DFT results

At the ωB97X-D3(BJ) level, the product complex of the gas-phase ligand exchange Co(acac)2 + AlH(CH3)2 → CoH(acac) + Al(acac)(CH3)2 (quartet; acac: acetylacetonate) shows a Co-O distance (bond that the reaction breaks) of 2.13 Å, a Co-O Mayer bond order (bond that the reaction breaks) of 0.20, a Al-H distance (bond that the reaction breaks) of 4.45 Å, a Al-H Mayer bond order (bond that the reaction breaks) of 0.00, a Co-H distance (bond that the reaction forms) of 1.59 Å and a Co-H Mayer bond order (bond that the reaction forms) of 0.99.